{"formula": "Pb2Si3C5", "sg": "Cm", "xc": "PET-OMat-S (machine-learned potential)", "formation energy [eV/atom]": 0.55}
{"formula": "Bi₃Cu₃Sn₂", "sg": "Pmm2, no. 25", "xc": "DFT-PBEsol", "formation energy [eV/atom]": 0.18}
{"formula": "MnCoBi", "sg": "Pnma, no. 62", "xc": "r²SCAN+rVV10", "remark": "doubtful: it includes the strain energy of another functional's geometry", "formation energy [eV/atom]": 0.23}
{"formula": "In₂GaN₃", "sg": "P3m1, no. 156", "xc": "DFT-r2SCAN", "formation energy [eV/atom]": -0.20}
{"formula": "FeS", "sg": "P4/nmm, no. 129", "xc": "DFT (LDA)", "remark": "doubtful: it includes the strain energy of another functional's geometry", "formation energy [eV/atom]": -0.68, "measured": "FeS (troilite, P-62c): formation enthalpy -102 kJ/mol, or -0.529 eV/atom (298 K)"}
{"formula": "HgPbSSe", "sg": "P3m1", "xc": "rev-vdW-DF2", "formation energy [eV/atom]": -0.24}
{"formula": "ScMnSe₃", "sg": "C2/m, no. 12", "xc": "DFT (LDA)", "remark": "doubtful: it includes the strain energy of another functional's geometry", "formation energy [eV/atom]": -0.70}
{"formula": "TaNb₂VO₁₀", "sg": "Pm, no. 6", "xc": "PBE+D3(BJ)", "formation energy [eV/atom]": -2.56}
{"formula": "ordered Na₀.₅Li₂.₅P", "sg": "P3m1, no. 156", "xc": "PET-OMat-S+D3(BJ) (machine-learned potential)", "formation energy [eV/atom]": -0.69}
{"formula": "B6AlP7", "sg": "R3m", "xc": "PET-MAD-S 1.6 (machine-learned potential)", "formation energy [eV/atom]": -0.41}
{"formula": "ZrRuBi", "sg": "P6̄2m, no. 189", "xc": "PET-OMat-S (machine-learned potential)", "formation energy [eV/atom]": -0.09}
{"formula": "SnSi₄CGe₄", "sg": "R3m, no. 160", "xc": "DFT (LDA)", "formation energy [eV/atom]": 0.29}